With PET-OMAD-S (machine-learned potential), we obtain for ordered LaScSn0.5Si0.5 [I4mm] an elastic modulus C44 of 8.01 GPa and a Poisson's ratio (Hill) of 0.323.
Calculations on YGa2N3 [P-3m1] with PET-MAD-S 1.6 (machine-learned potential) yield an elastic modulus C44 of 92.40 GPa, a Poisson's ratio (Hill) of 0.303, a polycrystalline longitudinal elastic wave velocity vl of 7.046 km s⁻¹, an aggregate shear-wave velocity VS of 3.748 km s⁻¹ and a Debye temperature ΘD from the average sound velocity of 559.8 K.
Calculations on InBP2 [R3m] with PET-OMAD-S (machine-learned potential) yield an elastic modulus C44 of 44.39 GPa, a Poisson's ratio (Hill) of 0.285, a hardness (Vickers, empirical estimate) of 6.654 GPa, a polycrystalline longitudinal elastic wave velocity vl of 5.784 km s⁻¹, an aggregate shear-wave velocity VS of 3.170 km s⁻¹ and a Debye temperature ΘD from the average sound velocity of 403.3 K.
Calculations on ordered RuGe0.25Si0.75 [R3] with PET-OMat-S (machine-learned potential) yield an elastic modulus C44 of 74.35 GPa, a Poisson's ratio (Hill) of 0.308, a polycrystalline longitudinal elastic wave velocity vl of 5.889 km s⁻¹, an aggregate shear-wave velocity VS of 3.104 km s⁻¹ and a Debye temperature ΘD from the average sound velocity of 432.8 K.
Calculations on YVO3 [Pm-3m] with DFT-PBEsol yield an elastic modulus C44 of 46.70 GPa.
With PET-OMAD-S (machine-learned potential), we obtain for ordered Sc0.5In0.5N [R-3m] an elastic modulus C44 of 82.30 GPa, a Poisson's ratio (Hill) of 0.258, a polycrystalline longitudinal elastic wave velocity vl of 6.919 km s⁻¹, an aggregate shear-wave velocity VS of 3.951 km s⁻¹ and a Debye temperature ΘD from the average sound velocity of 573.5 K.
Calculations on In6P5As [P3m1] with GFN1-xTB (tight binding) yield an elastic modulus C44 of 19.49 GPa.
With SevenNet-l3i5 (machine-learned potential), we obtain for Cu3In2AlO6 [P-3m1] an elastic modulus C44 of 25.42 GPa, a Poisson's ratio (Hill) of 0.368, a polycrystalline longitudinal elastic wave velocity vl of 5.809 km s⁻¹, an aggregate shear-wave velocity VS of 2.654 km s⁻¹ and a Debye temperature ΘD from the average sound velocity of 380.5 K.
Calculations on CdBrI [P-4m2] with PET-OMAD-S+D3(BJ) (machine-learned potential) yield an elastic modulus C44 of 9.36 GPa.
Calculations on AlGaB2As4 [P-42m] with MACE-MPA-0 (machine-learned potential) yield an elastic modulus C44 of 47.85 GPa, a Poisson's ratio (Hill) of 0.287, a hardness (Vickers, empirical estimate) of 5.947 GPa, a polycrystalline longitudinal elastic wave velocity vl of 5.306 km s⁻¹, an aggregate shear-wave velocity VS of 2.901 km s⁻¹ and a Debye temperature ΘD from the average sound velocity of 363.9 K.
Calculations on HfN [Fm-3m] (in the unit cell of TiN) with DFT-PBE yield an elastic modulus C44 of 147.3 GPa, a Poisson's ratio (Hill) of 0.307, a polycrystalline longitudinal elastic wave velocity vl of 7.487 km s⁻¹, an aggregate shear-wave velocity VS of 3.953 km s⁻¹ and a Debye temperature ΘD from the average sound velocity of 619.3 K. Experiment gives unstrained HfN (B1, Fm-3m) a Debye temperature of 421 K (calorimetric, computed per mole of metal atoms only, low-temperature specific heat). Experiment gives unstrained HfN (cubic, Fm-3m) a Poisson's ratio of 0.25.
Calculations on In5P3As2 [R3m] with GFN1-xTB (tight binding) yield an elastic modulus C44 of 17.32 GPa, a Poisson's ratio (Hill) of 0.353, a hardness (Vickers, empirical estimate) of 3.012 GPa, a polycrystalline longitudinal elastic wave velocity vl of 4.191 km s⁻¹, an aggregate shear-wave velocity VS of 1.997 km s⁻¹ and a Debye temperature ΘD from the average sound velocity of 222.6 K.